At the DFT-PBEsol level, LaBiO2Te [Fmm2] shows a volume of 20.6 Å³/atom.

At the DFT-PBEsol level, a (010)-oriented surface of double perovskite La2ZnPtO6 (film thickness 8.6 Å) shows an electron affinity of 4.78 eV.

According to rVV10, a selenium dopant on a tellurium site (site 3 of 3) in zirconium tritelluride (ZrTe3) [P2_1/m] (substitution level 1/24) has a substitution energy of -0.29 eV.

According to PBEsol+DMFT, Sn substituting for Nb in Sc3NbO [R-3m] (1 in 7) has a largest lasting moment of a d shell in the paramagnet of 0.277 μB and a largest instantaneous moment of a d shell of 1.836 μB.

According to DFT-HSE06, NbPt8 [I4/mmm] (remark: doubtful: it includes the strain energy of another functional's geometry) has a formation energy of -0.47 eV/atom.

At the DFT-HSE06 level, a nanosheet of SrPb2O2Cl2 [C2/m] (2-layer) shows a calculated smallest direct gap of 3.717 eV.

At the rev-vdW-DF2 level, La6In2NF [Fm-3m] shows a density of states within about 0.4 eV of the Fermi level of 0.642 states/eV per atom.

According to TM, a (100)-oriented surface of ordered Mg0.5Hg0.5Se [Pna2_1] (film thickness 14.8 Å) (remark: doubtful: it includes the strain energy of another functional's geometry) has a surface energy of 0.32 J/m2.

At the DFT-PBEsol level, Ni8SnAs2 [P-1] shows a bulk modulus of 189 GPa.

According to DFT-PBEsol, a (010)-oriented surface of AgCu5 [Cmmm] (film thickness 21.9 Å) (remark: doubtful) has a density of states within about 0.2 eV of the Fermi level of 0.266 states/eV per atom.

According to r2SCAN+D3(BJ)-ATM, neutral antisite copper on the platinum sublattice (next to 2 Cu and 10 Pt) in L13 Pt3Cu (supercell of 32 atoms, under platinum-rich conditions) has a formation energy of 0.62 eV.

According to HISS, a neutral Ag vacancy (site 2 of 3) in Sc6IrAg5 [Immm] (24-atom cell) has a density of states within about 0.4 eV of the Fermi level of 0.538 states/eV per atom.

According to DFT-PBEsol, a tin dopant on a gallium site (9-fold site) in Hf3Co2Ga4 [P-6] (25% Sn doping) has a density of states within about 0.4 eV of the Fermi level of 0.405 states/eV per atom.

According to v2-sregTM, a cadmium dopant on an aluminum site in ordered ZrIn0.5Al0.5 [P4/mmm] (substitution level 1/8) has a density of states within about 0.4 eV of the Fermi level of 0.680 states/eV per atom.

At the vdW-DF-C09 level, neutral antisite phosphorus on the indium sublattice in Pt4InP [P4/mmm] (supercell size: 24 atoms) shows a density of states within about 0.4 eV of the Fermi level of 0.344 states/eV per atom.

According to DFT-r2SCAN, K2HOBr [P2_1/m] has a volume of 22.9 Å³/atom.